First-principles data

Crystal & Case & Functional & Remark & Result \\
\hline
bare β-Si3N4(10-10) & C atom (in C6H6N; bonded to H and 2 C, and to Si of the surface) of reacted aniline (split into C6H6N (on Si) and H (on N)), coverage 0.76 per nm² & r²SCAN on r²SCAN+rVV10 geometries & other products may be lower; less sure, as electrons probably drifted into a level that the hole pulls down & Bader charge on core-ionised C, counting the hole's positive charge -1.39 e; increase in the adsorbate's Bader electron population with the core hole (an overestimate of the charge transfer) 0.27 \\
hydroxylated monoclinic ZrO₂(1̄11) surface (4.5 bridging OH/nm²) & C atom (bonded to N and 2 C; C-N 1.37 Å, C-C 1.40 to 1.41 Å) of intact adsorbed benzotriazole, surface coverage 0.75 nm⁻² & r²SCAN on r²SCAN+rVV10 geometries & at best metastable, as a reacted form is lower; a bond of the surface opens & ground-state q_Bader(C) 0.38 e; Bader charge on core-ionised C, counting the hole's positive charge -0.82 e; increase in the adsorbate's Bader electron population with the core hole (an overestimate of the charge transfer) 0.11 \\
(1̄11) face of monoclinic-phase HfO₂ hydroxylated to 2.3 terminal and 2.3 bridging OH nm⁻² with 2.3 coadsorbed H₂O nm⁻² & C atom (in C5HF6O2; bonded to O and 2 C; one of 2 alike) of reacted hexafluoroacetylacetone (enol) (split into C5HF6O2 (on Hf) and H (on O)), surface coverage 0.76 nm⁻² & r²SCAN on r²SCAN+rVV10 geometries & other products may be lower & ground-state q_Bader(C) 0.89 e; initial-state C 1s CLS range over like atoms (max − min) 0.14 eV \\
clean h-La₂O₃(0001) surface & C atom (in C4F3; bonded to 2 C, and to La of the surface) of reacted hexafluorobutadiene (split into 3 × F (on La) and C4F3 (on La and O)), surface coverage 0.83 nm⁻² & r²SCAN on r²SCAN+rVV10 geometries & other products may be lower & ground-state q_Bader(C) 0.18 e \\
TiSi₂(001) (Strukturbericht C54, clean surface) & C atom (bonded to 3 H and N; one of 6 alike) of intact adsorbed ZrCp(NMe2)3, surface coverage 0.64 nm⁻² & r²SCAN on r²SCAN+rVV10 geometries & the thin slab distorts; the surface is metastable, as it has a lower form; at best metastable, as a reacted form is lower & ground-state q_Bader(C) 0.29 e; Bader charge on core-ionised C, counting the hole's positive charge -0.83 e; increase in the adsorbate's Bader electron population with the core hole (an overestimate of the charge transfer) 0.53; initial-state C 1s CLS range over like atoms (max − min) 0.10 eV \\
bare 4H-SiC(11-20) & C atom (bonded to 2 O and C, and to C of the surface) of intact adsorbed acetic acid, coverage 0.93 per nm² & r²SCAN on r²SCAN+rVV10 geometries & at best metastable, as a reacted form is lower & ground-state q_Bader(C) 1.08 e; Bader charge on core-ionised C, counting the hole's positive charge 0.00 e; increase in the adsorbate's Bader electron population with the core hole (an overestimate of the charge transfer) 0.67 \\
single C atom inserted into amorphous Ru₇₂B₂₈ & in one cell, at the highest saddle of the easiest endless path, with nearby atoms Ru 1.92, Ru 1.96, Ru 2.01, Ru 2.03, Ru 2.05 Å away & r2SCAN meta-GGA & a learned potential made the glass & QTAIM charge on C -0.71 e; approximate partial atomic volume of carbon 9.3 Å^3; largest displacement magnitude among host atoms (on Ru) 0.61 Å \\
clean diamond(100)-(2×1) surface with symmetric dimers & C atom (bonded to O and 2 C, and to C of the surface; one of 2 alike) of intact adsorbed acetylacetone (enol), surface coverage 0.99 nm⁻² & r²SCAN on r²SCAN+rVV10 geometries & at best metastable, as a reacted form is lower & ground-state q_Bader(C) 0.59 e; Bader charge on core-ionised C, counting the hole's positive charge -0.45 e; increase in the adsorbate's Bader electron population with the core hole (an overestimate of the charge transfer) 0.70; initial-state C 1s CLS range over like atoms (max − min) 0.23 eV \\
α-Al₂O₃ (0001) (hydroxylated, bridging OH: 15.3 nm⁻²) & C atom (in C4H13AlNO; bonded to 2 H, N and C) of the adsorbed product of the step O-AlH2(NEtMe2)* + H2O → O-AlH(OH)(NEtMe2)* + H2 (earlier: AlH3(NEtMe2) binds at O-H and loses H as H2), surface coverage 0.73 nm⁻² & r²SCAN on r²SCAN+rVV10 geometries & the product may have lower forms & ground-state q_Bader(C) 0.37 e; Bader charge on core-ionised C, counting the hole's positive charge -0.78 e; increase in the adsorbate's Bader electron population with the core hole (an overestimate of the charge transfer) 0.09 \\
single C atom inserted into amorphous WN & in one cell, at the highest saddle of the easiest endless path, with nearby atoms N 1.37, W 2.01, W 2.02, W 2.32 Å away & r2SCAN meta-GGA & a learned potential made the glass & QTAIM charge on C -0.35 e; approximate partial atomic volume of carbon 9.5 Å^3; largest displacement magnitude among host atoms (on N) 0.57 Å \\
2×1-reconstructed Si(100) slab with both atoms of every dimer singly H-terminated & C atom (in C5HCuF6O2; bonded to O and 2 C; one of 2 alike) of the adsorbed product of the step Si-H* + Cu(hfac)2 → Si-Cu(hfac)* + Hhfac, surface coverage 0.85 nm⁻² & r²SCAN on r²SCAN+rVV10 geometries & the product may have lower forms & ground-state q_Bader(C) 0.90 e; initial-state C 1s CLS range over like atoms (max − min) 0.09 eV \\
clean AlN(101̄0) & C atom (bonded to H and 2 C, and to Al of the surface; C-C 1.41 to 1.48 Å, C-surface Al 2.31 Å) of adsorbed Pt(MeCp)Me3 (with a ligand detached from its metal), surface coverage 1.08 nm⁻² & r²SCAN on r²SCAN+rVV10 geometries & partly dissociated, with a bond stretched by over 18% & ground-state q_Bader(C) -0.44 e; Bader charge on core-ionised C, counting the hole's positive charge -1.36 e; increase in the adsorbate's Bader electron population with the core hole (an overestimate of the charge transfer) 0.21 \\